Computed values

With scalar-relativistic Hartree-Fock, we obtain for an isolated pair of neutral Li and Mn atoms (lowest electronic state found, relative to the separate atoms) (remark: not checked against measurements) an interaction energy (0.7 Å apart) of 71.30 eV, an interaction energy (0.8 Å apart) of 45.39 eV, an interaction energy (0.9 Å apart) of 29.88 eV, an interaction energy (1 Å apart) of 20.87 eV, an interaction energy (1.1 Å apart) of 15.01 eV and an interaction energy (1.2 Å apart) of 11.13 eV. With PBE0-D3(BJ)/SMD//B3LYP-D4, we obtain for the Ga(OH)2(H2O)-OIn(OH)2(H2O) + HF reaction in water (Ga-O cleavage, cluster model of In, Ga, Zn or Sn oxide, e.g. IGZO, ITO) (3 additional explicit water molecules, 1 M etchant, pathway in which the metal first binds the incoming group) (remark: this method missed its lab check; the metal has fewer neighbors than in many solids, so may react far more easily than its film; the metal may hold too few waters; ωB97M-V's barriers on metals are below measured ones; forms with a further bridge, which can be much lower, were left out) a Gibbs energy barrier at 25 °C (largest rise from the reactants or any minimum reached first) of 33.1 kJ/mol and a log10 of the Eyring rate per bond in s⁻¹ (25 °C, 1 mol/L of etchant) of 7.0.